DFT results

r²SCAN gives the (131) face of ScNiSi3 (space group #65) (NM calculation) a surface energy σ of 1.4 J m-2. r²SCAN predicts that the (21-31) face of Pd3Te2 (space group #155) has a surface energy σ of 0.7 J m-2. PBE predicts that the (110) face of LuPt (space group #221) has a surface energy σ of 1.1 J m-2. optB86b-vdW gives the (112) face of Cs2GeI4 (space group #139) a surface energy σ of 0.2 J m-2. r²SCAN+rVV10 gives the (111) face of delta′-LiAl3 a surface energy σ of 0.9 J m-2. r²SCAN gives the (10-10) face of Ta2N (space group #162) a surface energy σ of 3.0 J m-2. r²SCAN predicts that the (0001) face of LiScS2 (space group #166) has a surface energy σ of 0.5 J m-2. PBE gives the (211) face of CsCl-type OsSi a surface energy σ of 2.1 J m-2. r²SCAN+rVV10 predicts that the (10-10) face of LaAlN2 (space group #152) has a surface energy σ of 2.0 J m-2. r²SCAN+rVV10 predicts that the (31-1) face of CsSiHSe (space group #12) has a surface energy σ of 0.3 J m-2. r²SCAN+rVV10 gives the (011) face of TlCl3 (space group #58) a surface energy σ of 0.2 J m-2. optB86b-vdW gives the (0001) surface of BiSbBr6 (space group P312) a surface energy σ of 0.1 J m-2. r²SCAN gives the (0001) face of LiCuNb2S4 (space group #166) (a different cut) (remark: may be polar) a surface energy σ of 1.3 J m-2. r²SCAN+rVV10 predicts that the (101) face of beta-BaZn2As2 (space group #139) has a surface energy σ of 0.8 J m-2. r²SCAN+rVV10 predicts that the (041) surface of MAB phase Mo2AlB2 (space group Cmmm) has a surface energy σ of 2.8 J m-2. r²SCAN+rVV10 predicts that the (0001) face of LaB2N3 (space group #193) has a surface energy σ of 1.6 J m-2. r²SCAN+rVV10 gives the (112) face of LaIrGe3 (space group #107) a surface energy σ of 1.3 J m-2. r²SCAN predicts that the (010) face of Ba5Pd4As4 (space group #71) has a surface energy σ of 0.3 J m-2. r²SCAN gives the (110) surface of ThNiSb (space group F-43m) (no spin) a surface energy σ of 1.0 J m-2. r²SCAN gives the (11-21) face of CaMgNi (space group #189) (NM calculation) a surface energy σ of 0.9 J m-2. r²SCAN predicts that the (103) face of LaNi2Ge2 (space group #139) (NM calculation) has a surface energy σ of 1.1 J m-2. r²SCAN predicts that the (103) face of BaRuGe3 (space group #107) has a surface energy σ of 0.9 J m-2. r²SCAN gives the (100) face of C16 Zr2Ni (NM calculation) a surface energy σ of 2.0 J m-2. r²SCAN+rVV10 gives the (111) face of NaLiPtGa (space group #216) a surface energy σ of 0.6 J m-2.